Simulation summary

[QSGW] Cs2ZnSnTe4 (I-42m, tetragonal): theoretical band gap = 2.46 eV
[r2SCAN] TaZn2 (P63/mmc): shear modulus = 105 GPa, modulus of elasticity = 261 GPa
[DD-r2SCANH with spin-orbit coupling] Na2CuP (Cmcm): Eg^dir − Eg (DD-r2SCANH) = 0.20 eV
[r2SCAN] Ta8Sn(2-1-13) slab (R-3, rhombohedral): E_surf = 2.38 J/m²
[r2SCAN+rVV10] Sc6Os7Al16 (Fm-3m), (210) surface: E_surf = 2.21 J/m²
[r2SCAN+D4] La4Ir2I (R-3m, rhombohedral): crystal density = 7.67 g/cc, energy relative to competing phases = 21 meV/atom, DOS(EF) = 0.58 per eV per atom
[HSE06+D3] Cu2CdGeTe3S (Cm, monoclinic): total magnetic moment per atom = 0.00 μB/atom
[r2SCAN+rVV10] AgGaSeS (Cc, monoclinic): formation energy from the elements = -0.57 eV/atom
[r2SCAN] Y4InTe3(100) slab (Pm-3m, cubic): r2SCAN molecular adsorption energy of H2 = -0.24 eV
[r2SCAN+rVV10] Cd2ZnS3 (Imm2, orthorhombic): effective hole mass mh* along the direction of smallest mass = 0.46 m₀, hole effective mass in the heaviest direction = 1.65 m₀, energy separation between the VBM and the opposite-spin valence band edge = 0.00 eV, separation ΔE between the top valence band and the next lower band at the hole band edge = 0.04 eV
[r2SCAN+rVV10] CrGe3S8F48 (C2/m, monoclinic): average volume per atom = 13.9 Å3/atom
[r2SCAN] Mo3B2 (P4/mbm), (111) surface: E_surf = 3.08 J/m²
[HSE06] Ga2SiTe (I-42d, tetragonal): theoretical minimum direct band gap = 1.55 eV
[PBEsol] Ir2Si (Pnma), (013) surface: E_surf = 2.27 J/m²
[r2SCAN] CaNiAl4 (Cmcm, orthorhombic): total magnetic moment per atom = 0.00 μB/atom
[PBEsol] RuGe2 (C2/m, monoclinic): total magnetic moment per atom = 0.00 μB/atom